First-principles data

KCuAu2S2 in P2/c, no. 13
functional: DFT (r2SCAN)
crystallographic density D_x: 6.10 g cm⁻³
signed distance to the hull of all other phases (positive above): 3 meV/atom
E_coh: 3.46 eV atom⁻¹

CsCl-type CaPd in Pm-3m
functional: DFT (PBE)
crystallographic density D_x: 5.50 g cm⁻³
signed distance to the hull of all other phases (positive above): -10 meV/atom
E_coh: 3.47 eV atom⁻¹
total DOS at the Fermi energy: 0.37 per eV per atom

MgPtGe in Pnma, no spin
functional: DFT (r2SCAN)
crystallographic density D_x: 9.51 g cm⁻³
E_coh: 4.40 eV atom⁻¹
total DOS at the Fermi energy: 0.289 per eV per atom

β-PbO in Pbcm
functional: DFT (r2SCAN)
crystallographic density D_x: 9.04 g cm⁻³
signed distance to the hull of all other phases (positive above): 11 meV/atom
E_coh: 4.07 eV atom⁻¹
expt.: density = 9640 kg/m³ (yellow, 298 K), cohesive energy = 3.4134 eV per atom (yellow, 0 K)